Computed values

- Sc2V2O7 (C2/m), spins alternating (110) planes: SOGGA magnetic moment per atom 0.00 Bohr magnetons per atom
- Sc5RbTe4Se4 (Cm, No. 8), (001)-plane biaxial strain: +1.2%: GGA-PBEsol cell volume per atom 28.2 Å^3/atom
- AuLiRb2H6 (I4/mmm, No. 139), +1% uniaxial strain parallel to [100]: HSE computed Eg 3.62 eV
- Pd5MnP (P4/mmm, No. 123): WC DOS within ~0.2 eV of EF 0.290 states/eV per atom, spin polarisation in the vicinity of the Fermi level 48.76 %, largest on-site spin moment 3.825 Bohr magnetons
- SnAu2BaSeS3 (P1, No. 1): HSE computed minimum vertical band gap 1.530 eV
- Y2ScGaN4 (Fmmm): GGA-PBEsol cell volume per atom 12.4 Å^3/atom
- SnAlNi2Co2 (Pmc21, No. 26): PET-OMat-S (machine-learned potential) formation energy -0.17 eV/atom
- Rb2SrCdAs2 (P-4m2): WC conduction-band effective mass 0.10 m0